With r2SCAN with HSE06 band edges, we obtain for the O vacancy (VO) in low-temperature monoclinic barium bismuthate (space group P21/c) (site 4e at 0.21 0.73 0.46, in the growth that favours it most) (remark: further charges may be stable) an E_f(q = +2, E_F = E_VBM) of -0.25 eV, an E_f(q = 0, E_F = E_VBM) of 0.70 eV and an E_f(q = -2, E_F = E_VBM) of 2.55 eV.